Within RPBE, Ti at the Σ9 (221)[1-10] symmetric tilt grain boundary in bcc Mo (1.12 solute atoms per nm²) (remark: the same calculation in r2SCAN missed its lab check) is found to have a strongest-binding-site segregation energy, relative to the most stable site in bulk Mo (negative if bound) of -0.27 eV.

Within GGA-PBEsol, interphase-boundary diffusion of Zn along coincidence-matched Mo(110)/β-Si$_3$N$_4$(0001) (near-coincidence 15:2 cell, rotated through 19.5°, Si$_3$N$_4$ layer under 3.6% and 1.5% in-plane strain) (remark: the same calculation in r2SCAN missed its lab check; an idealized interface) is found to have a segregation energy, E$_{seg}$, with respect to the most stable bulk site in Mo (negative for attraction) of -0.70 eV.

silicon diffusion along the CSL heterointerface of Mo(110) and Ti-terminated TiN(111) (near-coincidence 14:13 cell, rotated through 0.8°, TiN layer under 0.2% and -2.7% in-plane strain) was studied in RPBE (remark: the same calculation in r2SCAN missed its lab check; an idealized interface), where its segregation energy, E$_{seg}$, with respect to the most stable bulk site in Mo (negative for attraction) equals -0.42 eV.